DFT results

[PBEsol ΔSCF on r2SCAN+rVV10 geometries] α-cristobalite SiO2(101) with 4.9 single silanols per nm², N atom (in CuH3N2; bonded to 2 H and N; donating an H bond to O) of the adsorbed product of the step O-Cu(hfac)* + N2H4 → O-Cu(NHNH2)* + Hhfac (earlier: Cu(hfac)2 binds at O-H and loses hfac as Hhfac), coverage 0.61 per nm² (remark: not checked against measurements; the product may have lower forms): ΔBE(N 1s) vs. N bonded to 2 H and N in N2H4(g) = 0.26 eV
[DD-PBE0 on HSE06 geometries] monoclinic hafnium(IV) oxide (P21/c, no. 14), pair made of N replacing O and La replacing Hf, charge -1, spin 1/2, on the O site with 4 Hf at a mean 2.20 Å, about C1 symmetry, nucleus: O with 3 Hf at 2.05 to 2.15 Å, 2.79 Å from the atom with the most spin (remark: this charge is never the stable one): isotropic ¹⁷O hyperfine constant A_iso = -8.43 MHz, anisotropic ¹⁷O hyperfine coupling constant b (A∥ = a + 2b) = -5.67 MHz, ¹⁷O quadrupole coupling constant = -0.67 MHz, site spin magnetisation (Voronoi-cell integration) = 0.033 electrons